Computed values

At the PET-OMat-S (machine-learned potential) level, the neutral V<sub>Rh</sub> defect in Hf<sub>3</sub>Rh<sub>2</sub>NiInAl<sub>2</sub> (space group Cm, #8) (supercell size: 27 atoms, reference: pure elements) shows a defect formation enthalpy ΔH<sub>f</sub> of 2.80 eV. At the r2SCAN+rVV10 level, the neutral V<sub>Ni</sub> defect (site 1 of 4) in Sc<sub>3</sub>Ni<sub>8</sub>Sn (space group Cm, #8) (supercell size: 36 atoms, reference: pure elements) shows a defect formation enthalpy ΔH<sub>f</sub> of 1.45 eV. At the r2SCAN level, the neutral V<sub>H</sub> defect in ferroelectric RbH<sub>2</sub>PO<sub>4</sub> (supercell size: 32 atoms, reference: pure elements) shows a defect formation enthalpy ΔH<sub>f</sub> of 3.08 eV. According to MS0, a neutral Ag vacancy in ZrNi4Ag (space group F-43m) (24-atom cell, from the pure elements) (remark: doubtful: it includes the strain energy of another functional's geometry) has a defect formation enthalpy ΔH<sub>f</sub> of 1.85 eV. According to PET-OMat-S (machine-learned potential), the neutral Al<sub>Ge</sub> defect in Co<sub>6</sub>AlGe (space group P4/mmm, #123) (supercell size: 32 atoms, reference: pure elements) has a defect formation enthalpy ΔH<sub>f</sub> of -0.76 eV. At the PET-OMat-S (machine-learned potential) level, a neutral S-on-Se antisite (next to 3 Pt) in Sn3PtS6Se2 (space group P3m1) (36-atom cell, from the pure elements) (remark: doubtful: it includes the strain energy of another functional's geometry) shows a defect formation enthalpy ΔH<sub>f</sub> of -0.05 eV. According to PBEsol, the neutral V<sub>Sn</sub> defect (next to 3 La and 6 Mg) in MgLaSn (space group P31m, #157) (supercell size: 27 atoms, reference: pure elements) has a defect formation enthalpy ΔH<sub>f</sub> of 2.05 eV. According to LDA, the neutral V<sub>Zn</sub> defect (site 2 of 3) in Mg<sub>3</sub>Zn<sub>3</sub>S<sub>4</sub>Se<sub>2</sub> (space group Cm, #8) (supercell size: 36 atoms, reference: pure elements) (remark: doubtful: it includes the strain energy of another functional's geometry) has a defect formation enthalpy ΔH<sub>f</sub> of 3.94 eV. At the PBEsol level, the neutral V<sub>Au</sub> defect in AuAg<sub>2</sub>In (space group P4/mmm, #123) (supercell size: 32 atoms, reference: pure elements) shows a defect formation enthalpy ΔH<sub>f</sub> of 0.70 eV. According to PBEsol, the neutral V<sub>B</sub> defect (next to 3 N) in B<sub>5</sub>N<sub>4</sub>P (space group Imm2, #44) (supercell size: 70 atoms, reference: pure elements) (remark: doubtful: the cell isn't fully relaxed) has a defect formation enthalpy ΔH<sub>f</sub> of 3.06 eV. According to r2SCAN, a neutral Sr vacancy in Sr2Rh4Sn3Bi (space group P-4m2) (30-atom cell, from the pure elements) has a defect formation enthalpy ΔH<sub>f</sub> of 3.49 eV. At the SevenNet-l3i5 (machine-learned potential) level, the neutral V<sub>Pt</sub> defect in HfFe<sub>4</sub>Pt (space group F-43m, #216) (supercell size: 24 atoms, reference: pure elements) shows a defect formation enthalpy ΔH<sub>f</sub> of 2.72 eV. According to MACE-MPA-0 (machine-learned potential), a neutral Sb vacancy in Ba2AgSbO6 (space group I4/m) (50-atom cell, from the pure elements) has a defect formation enthalpy ΔH<sub>f</sub> of 8.64 eV. At the LDA level, the neutral V<sub>Ga</sub> defect (site 5 of 6) in InGa<sub>6</sub>P<sub>2</sub>As<sub>5</sub> (space group Imm2, #44) (supercell size: 28 atoms, reference: pure elements) (remark: doubtful: it includes the strain energy of another functional's geometry) shows a defect formation enthalpy ΔH<sub>f</sub> of 3.89 eV. According to PET-OMat-S (machine-learned potential), a neutral Ag vacancy in Rb2AgCrCl6 (space group Fm-3m) (40-atom cell, from the pure elements) has a defect formation enthalpy ΔH<sub>f</sub> of 0.34 eV. According to LDA, the neutral V<sub>F</sub> defect (next to 1 Al) in artroeite (H<sub>2</sub>PbAlO<sub>2</sub>F<sub>3</sub>) (supercell size: 36 atoms, reference: pure elements) (remark: doubtful: it includes the strain energy of another functional's geometry) has a defect formation enthalpy ΔH<sub>f</sub> of 6.10 eV. At the SOGGA level, the neutral Pt<sub>Zr</sub> defect in ZrMnPt<sub>2</sub> (space group P4/mmm, #123) (supercell size: 32 atoms, reference: pure elements) (remark: doubtful: it includes the strain energy of another functional's geometry) shows a defect formation enthalpy ΔH<sub>f</sub> of 2.11 eV. At the r2SCAN level, the neutral V<sub>Au</sub> defect (site 4 of 5) in PdAu<sub>12</sub>Ag<sub>3</sub> (space group P4/mmm, #123) (supercell size: 32 atoms, reference: pure elements) shows a defect formation enthalpy ΔH<sub>f</sub> of 0.67 eV. According to LDA, the neutral V<sub>P</sub> defect (next to 3 Al and 1 In) in InAlPAs (space group P1, #1) (supercell size: 32 atoms, reference: pure elements) (remark: doubtful: it includes the strain energy of another functional's geometry) has a defect formation enthalpy ΔH<sub>f</sub> of 3.84 eV. At the BEEF-vdW level, the neutral V<sub>Fe</sub> defect (site 1 of 2) in FeNi<sub>2</sub> (space group P-62m, #189) (27-atom simulation cell, Fe-rich chemical potentials) (remark: doubtful: it includes the strain energy of another functional's geometry) shows a defect formation enthalpy ΔH<sub>f</sub> of 1.16 eV. At the r2SCAN level, the neutral V<sub>O</sub> defect (site 2 of 3) in Li<sub>2</sub>MnTeO<sub>6</sub> (space group C2, #5) (supercell size: 30 atoms, reference: pure elements) shows a defect formation enthalpy ΔH<sub>f</sub> of 2.67 eV. According to HSE06, a neutral Y-on-Mn antisite in Y3Mn2Ge7 (space group P2/m) (24-atom cell, from the pure elements) (remark: doubtful: it includes the strain energy of another functional's geometry) has a defect formation enthalpy ΔH<sub>f</sub> of -2.68 eV. According to r2SCAN+rVV10, the neutral H<sub>i</sub> defect in RbO<sub>4</sub>Br (space group Pnma, #62) (supercell size: 48 atoms, reference: pure elements) (remark: doubtful: it includes the strain energy of another functional's geometry) has a defect formation enthalpy ΔH<sub>f</sub> of -0.68 eV. At the SevenNet-0 (machine-learned potential) level, the neutral Cu<sub>Mn</sub> defect in Y<sub>2</sub>MnCuC (space group P4/mmm, #123) (supercell size: 30 atoms, reference: pure elements) (remark: not the ground state) shows a defect formation enthalpy ΔH<sub>f</sub> of 0.16 eV. According to PBEsol, a neutral Ni vacancy in YNi6Ge6 (space group P-31m) (39-atom cell, from the pure elements) has a defect formation enthalpy ΔH<sub>f</sub> of 1.08 eV. At the mBEEF level, the neutral V<sub>O</sub> defect (2-fold site) in K<sub>2</sub>MoO<sub>3</sub>S (space group C2/m, #12) (supercell size: 28 atoms, reference: pure elements) (remark: doubtful: it includes the strain energy of another functional's geometry) shows a defect formation enthalpy ΔH<sub>f</sub> of 5.17 eV. According to rev-vdW-DF2, a neutral W-on-Mo antisite (next to 12 Al) in WMo3Cu2Al10 (space group Cmmm) (32-atom cell, from the pure elements) (remark: doubtful: it includes the strain energy of another functional's geometry) has a defect formation enthalpy ΔH<sub>f</sub> of 0.63 eV. At the PBEsol level, the neutral F<sub>i</sub> defect in Ba<sub>4</sub>SrTe<sub>5</sub> (space group R-3m, #166) (supercell size: 30 atoms, reference: pure elements) shows a defect formation enthalpy ΔH<sub>f</sub> of -2.89 eV. According to r2SCAN, the neutral V<sub>N</sub> defect (next to 4 Ga) in Ga<sub>3</sub>BN<sub>2</sub>P<sub>2</sub> (space group P3m1, #156) (supercell size: 32 atoms, reference: pure elements) has a defect formation enthalpy ΔH<sub>f</sub> of 2.52 eV. According to mBEEF, the neutral V<sub>Ir</sub> defect in Ti<sub>3</sub>Ir (space group Fm-3m, #225) (32-atom simulation cell, Ir-rich chemical potentials) (remark: doubtful: it includes the strain energy of another functional's geometry) has a defect formation enthalpy ΔH<sub>f</sub> of 5.42 eV. At the r2SCAN level, the neutral La<sub>Sr</sub> defect in SrLaTi<sub>2</sub>O<sub>6</sub> (space group Pmn2<sub>1</sub>, #31) (supercell size: 40 atoms, reference: pure elements) shows a defect formation enthalpy ΔH<sub>f</sub> of -0.16 eV. According to LDA, the neutral V<sub>Ca</sub> defect in CaMg<sub>2</sub>LaAg<sub>4</sub> (space group R-3m, #166) (supercell size: 32 atoms, reference: pure elements) (remark: doubtful: it includes the strain energy of another functional's geometry) has a defect formation enthalpy ΔH<sub>f</sub> of 1.87 eV.